We ran r²SCAN on Tl3VSe4 (I-43m) and found that its formation energy per atom is -0.66 eV/atom. We ran r²SCAN on ErIrPb (P-62m) and found that its formation energy per atom is -0.68 eV/atom.